First-principles data

Compound, Symmetry, Theory, Average volume of lithium atoms by Bader partitioning [Å3], Average volume of barium atoms by Bader partitioning [Å3], Average volume of beryllium atoms by Bader partitioning [Å3], Average volume of oxygen atoms by Bader partitioning [Å3]
lithium barium beryllium oxide Li2BaBe4O6, "P4/ncc, #130", r²SCAN, 2.9, 21.3, 1.4, 14.1